crystal; symmetry; theory; result
hexagonal MgZn₅; P6/mmm; DFT-r2SCAN; ρλ along the worst axis 10.5 ×10⁻¹⁶ Ω m²
tetragonal ScTi₂PtN; I4/mcm; DFT-r2SCAN; ρλ along the worst axis 37.5 ×10⁻¹⁶ Ω m²
tetragonal TaNb₂Mo; P4/mmm; DFT-r2SCAN; ρλ along the worst axis 5.64 ×10⁻¹⁶ Ω m²
tetragonal Ir₄Zn₂InSn; P4/mmm; DFT-r2SCAN; ρλ along the worst axis 19.1 ×10⁻¹⁶ Ω m²
tetragonal ScIrAu₂; P4/mmm; DFT-r2SCAN; ρλ along the worst axis 55.9 ×10⁻¹⁶ Ω m²
rhombohedral Y₈NSe₃S₃; R-3m; DFT-r2SCAN; ρλ along the worst axis 79.0 ×10⁻¹⁶ Ω m²
monoclinic CuPdSe; C2/m; DFT-r2SCAN; ρλ along the worst axis 17.2 ×10⁻¹⁶ Ω m²
orthorhombic ScRhPtCu; Pmmm; DFT-r2SCAN; ρλ along the worst axis 16.7 ×10⁻¹⁶ Ω m²
orthorhombic CaMgCu₂; Pnma; DFT-r2SCAN; ρλ along the worst axis 35.1 ×10⁻¹⁶ Ω m²
tetragonal LaPt₂Zn₉; I4₁/amd; DFT-r2SCAN; ρλ along the worst axis 22.3 ×10⁻¹⁶ Ω m²
Ti4Ni15Ga; P4/mmm; DFT-r2SCAN; "ρλ along the worst axis 84.2 ×10⁻¹⁶ Ω m²; current spin polarization 5 %"
monoclinic Au₂Zn₈Ga; C2/m; DFT-r2SCAN; ρλ along the worst axis 13.5 ×10⁻¹⁶ Ω m²
tetragonal HfZrGe₂Sb₂; P4mm; DFT-r2SCAN; ρλ along the worst axis 55.1 ×10⁻¹⁶ Ω m²
tetragonal Sc₃Ni₂In; P4/mmm; DFT-r2SCAN; ρλ along the worst axis 11.9 ×10⁻¹⁶ Ω m²
monoclinic Pd₅Zn; C2/m; DFT-r2SCAN; ρλ along the worst axis 12.4 ×10⁻¹⁶ Ω m²
monoclinic La₃Pd₂Cu; P2₁/m; DFT-r2SCAN; "ρλ along the worst axis 27.7 ×10⁻¹⁶ Ω m²; current spin polarization 1 %"
tetragonal Mg₃In₄Al; I4/mmm; DFT-r2SCAN; ρλ along the worst axis 12.0 ×10⁻¹⁶ Ω m²
tetragonal ScZr₂Sb₂; P4/mbm; DFT-r2SCAN; ρλ along the worst axis 65.6 ×10⁻¹⁶ Ω m²
trigonal BaFeRuO₆; P312; r2SCAN+U; ρλ along the worst axis 974 ×10⁻¹⁶ Ω m²
orthorhombic Ti₅Ru₆As; Immm; DFT-r2SCAN; ρλ along the worst axis 41.4 ×10⁻¹⁶ Ω m²
ScMn6Si6; P6/mmm; DFT-r2SCAN; ρλ along the worst axis 82.9 ×10⁻¹⁶ Ω m²
NbGaAl; Cmcm; DFT-r2SCAN; ρλ along the worst axis 30.3 ×10⁻¹⁶ Ω m²
hexagonal Pa₂AgAl₃; P6₃/mmc; DFT-r2SCAN; ρλ along the worst axis 30.8 ×10⁻¹⁶ Ω m²
Ca3Zn3In; C2/m; DFT-r2SCAN; ρλ along the worst axis 29.5 ×10⁻¹⁶ Ω m²